Calculated properties

Li₂NaBi (Fm3̄m), at the lattice parameters of Li₂AgBi by DFT (LDA) -> theoretical minimum direct band gap 1.441 eV